Computed values

Crystal & System & Method & Remark & Result \\
\hline
adsorbate-free Ti(0001) & Mo atom (in C4MoO4; bonded to 4 C, and to 2 Ti of the surface) of reacted Mo(CO)6 (split into C4MoO4 (on Ti), C (on Ti), O (on Ti) and CO (on Ti)), surface coverage 0.84 nm⁻² & RPBE ΔSCF on r2SCAN+rVV10 geometries & not checked against measurements; other products may be lower; less sure for a transition metal in a compound & Mo 3d5/2 core-level shift vs. Mo bonded to 6 C in gaseous molybdenum hexacarbonyl (adsorbate-free surface work function added) -2.59 eV \\
p(2×1)-O/Mo(110) (0.5 ML, threefold hollow) & Mo atom (in ClMoO2; bonded to 2 O and Cl, and to O and Mo of the surface) of the adsorbed product of the step MoO2Cl2 → MoO2Cl* + Cl*, surface coverage 0.89 nm⁻² & PBEsol ΔSCF on r2SCAN+rVV10 geometries & not checked against measurements; the product may have lower forms; less sure for a transition metal in a compound & vacuum-referenced Mo 3d5/2 binding-energy shift (work function of the adsorbate-free surface added) vs. gas-phase MoO$_2$Cl$_2$ (Mo bonded to 2 O and 2 Cl) -4.61 eV \\
bare Ge(100), with buckled dimers (p(2×2)) & Mo atom (in MoO2; bonded to 2 O, and to 2 Ge of the surface) of the adsorbed product of the step MoO2Cl* → MoO2* + Cl* (earlier: MoO2Cl2 dissociates at its bond to Cl), coverage 0.78 per nm² & HSE06 ΔSCF on r2SCAN+rVV10 geometries & not checked against measurements; the product may have lower forms; less sure, as electrons probably drifted into a level that the hole pulls down; less sure for a transition metal in a compound & Mo 3d5/2 binding energy shift with respect to Mo bound to 2 O and 2 Cl atoms in gaseous MoO$_2$Cl$_2$ -6.36 eV \\
OH-terminated amorphous SiO$_2$ (4.1 OH nm⁻²) & Mo atom (in Cl3Mo; bonded to 3 Cl, and to 2 O of the surface) of the adsorbed product of the step O-H* + O-MoCl4* → (O)2MoCl3* + HCl (earlier: MoCl5 binds at O-H and loses Cl as HCl), surface coverage 0.69 nm⁻² & HSE06 ΔSCF on r2SCAN+rVV10 geometries & not checked against measurements; one small patch, and a learned potential made the glass; the surface is metastable, as it has a lower form; the product may have lower forms; less sure, as electrons probably drifted into a level that the hole pulls down; about the mean of a spin-split line; functionals disagree widely; less sure for a transition metal in a compound & core-level Mo 3d5/2 binding-energy shift relative to Mo bonded to 6 C in gaseous hexacarbonylmolybdenum 4.65 eV \\
adsorbate-free Ir(111) & Mo atom (in Cl3Mo; bonded to 3 Cl, and to 3 Ir of the surface) of the adsorbed product of the step MoCl4* → MoCl3* + Cl* (earlier: MoCl5 dissociates at its bond to Cl), surface coverage 0.98 nm⁻² & RPBE ΔSCF on r2SCAN+rVV10 geometries & not checked against measurements; the product may have lower forms; less sure for a transition metal in a compound & Mo 3d5/2 core-level shift vs. Mo bonded to 6 C in gaseous molybdenum hexacarbonyl (adsorbate-free surface work function added) -0.79 eV \\